Computed values

## amorphous oxide with a metal composition of In:Ga:Zn = 1:1:2, O atom (of a hydroxyl; neighbours Zn at 2.13 Å (which has 4 O), In at 2.17 Å (5 O), In at 2.39 Å (5 O); H at 1.018 Å; 1.02 Å from the defect) at interstitial H (charge +1; as a hydroxyl; nearest metals In at 2.5 Å, Zn at 2.5 Å, In at 2.7 Å, In at 2.7 Å and Zn at 2.7 Å)
r2SCAN results
remark: not checked against measurements; a learned potential made the glass; without the cell's charged background, about 0.2 eV higher per unit of positive charge; with the core hole its sign may differ
O 1s BE shift (initial state only) vs. mean O BE of the defect-free film: 1.12 eV
initial-state chemical shift of the O 1s XPS binding energy from the same atom's defect-free value: 1.52 eV

## hexagonal Co in P6₃/mmc, hexagonal, freestanding nanowire (growth direction [21̄1̄0], diameter 0.46 nm), 4 atoms in one repeat length
RPBE on rescaled PBEsol geometries results
electronic density of states at the Fermi energy, N(E_F): 1.61 states/(eV atom)